DFT results

DFT-PBEsol run on Ir(111), with a quarter layer of O in fcc hollows (2×2), band of the skeletal bend at CH bonded to two C and Ru (mixed with the antisymmetric Ru-C stretch of CH bonded to two C and Ru; the 3rd highest in wavenumber of 3 such; 2 modes per cell) at the reacting site after the step Ru(EtCp)2 → C14H17Ru* + H* (Ru(EtCp)2 dissociates at a C-H bond of an ethyl's CH3), 1.0 nm² cell (remark: not checked against measurements; the product may have lower forms) finished: absolute IR intensity A per cell (E-field perpendicular to the surface) = 0.3 km/mol
r2SCAN+rVV10 run on α-cristobalite SiO2(101) with 4.9 single silanols per nm², band of the free O-H stretch of hydrogen-bonded OH2 bonded to Mg (one mode per cell) at the reacting site before the step Mg-O-H* + HfCl4 → Mg-O-HfCl3* + HCl (earlier: MgCp2 binds at O-H and loses Cp as CpH, then H2O replaces the grafted group's Cp with OH, releasing CpH), 1.6 nm² cell (remark: not checked against measurements; other bonds also changed, which the equation doesn't show) finished: absolute IR intensity A per cell (E-field perpendicular to the surface) = 37 km/mol
r2SCAN+rVV10 run on NH2/NH-terminated β-Si3N4(10-10) (4.5 NH2 nm⁻², 4.5 NH nm⁻²), band of the antisymmetric N-H stretch of hydrogen-bonded NH2 bonded to Si (2 modes per cell) at the reacting site before the step N-H* + SiMe3(NMe2) → N-SiMe3* + HNMe2, 1.3 nm² surface cell (remark: not checked against measurements) finished: absolute IR intensity A per cell (E-field perpendicular to the surface) = 0.0 km/mol
r2SCAN+rVV10 run on bare Si(100), with buckled dimers (p(2×2)), band of the antisymmetric C-H stretch of CH3 bonded to N (mixed with the antisymmetric C-H stretch of CH3 bonded to C; the higher in wavenumber of 2 such; 6 modes per cell) at the reacting site after the step Hf(NEtMe)4 → Hf(NEtMe)3* + NEtMe*, 1.2 nm² cell (remark: not checked against measurements; the product may have lower forms) finished: absolute IR intensity A per cell (E-field perpendicular to the surface) = 12 km/mol
DFT-PBEsol run on amorphous InGaZnO4 with 6.9 OH per nm², band of the bend of OH bonded to Ga and In (the 2nd highest in wavenumber of 3 such; one mode per cell) at the reacting site after the step O-H* + O-SiH2(NEt2)* → (O)2SiH2* + HNEt2 (earlier: SiH2(NEt2)2 binds at O-H and loses NEt2 as HNEt2), 1.2 nm² cell (remark: not checked against measurements; one small patch, and a learned potential made the glass; the product may have lower forms) finished: absolute IR intensity A per cell (E-field perpendicular to the surface) = 61 km/mol
DFT-PBEsol run on hydroxyl-covered (0001) face of alpha-Al2O3 with 15.3 bridged OH groups/nm², band of the bend of OH bonded to two Al (the highest in wavenumber of 3 such; one mode per cell) at the reacting site after the step O-H* + (O)2MoF4* → (O)3MoF3* + HF (earlier: MoF6 binds at O-H and loses F as HF, then the grafted group loses F as HF to another O-H), 1.4 nm² surface cell (remark: not checked against measurements; the product may have lower forms) finished: absolute IR intensity A per cell (E-field perpendicular to the surface) = 6.0 km/mol
DFT-PBEsol run on OH/H-terminated Ge(100)-(2×1) (one of each per dimer, all OH on the same side of the dimer row), band of the Ge-O stretch of OH bonded to Ge (3 modes per cell) at the reacting site before the step O-H* + Hf(NEtMe)4 → O-Hf(NEtMe)3* + HNEtMe, 1.3 nm² surface cell (remark: not checked against measurements) finished: absolute IR intensity A per cell (E-field perpendicular to the surface) = 71 km/mol
DFT-PBEsol run on bare Ru(0001) surface, band of the C-H stretch of CH3 bonded to N (the 6th highest in wavenumber of 7 such; 4 modes per cell) at the reacting site after the step Ta(NMe2)5 → Ta(NMe2)4* + NMe2*, 1.0 nm² surface cell (remark: not checked against measurements; another conformer than in r2SCAN+rVV10; the product may have lower forms) finished: absolute IR intensity A per cell (E-field perpendicular to the surface) = 1.1 km/mol
r2SCAN+rVV10 run on HfO2(-111) (monoclinic, hydroxylated, terminal OH 2.3/nm², bridging OH 2.3/nm²), band of the O-H stretch of OH bonded to two Hf (one mode per cell) at the reacting site after the step O-H* + O-MoO2Cl* → (O)2MoO2* + HCl (earlier: MoO2Cl2 binds at O-H and loses Cl as HCl), 1.3 nm² surface cell (remark: not checked against measurements; other bonds also changed, which the equation doesn't show; the product may have lower forms) finished: absolute IR intensity A per cell (E-field perpendicular to the surface) = 34 km/mol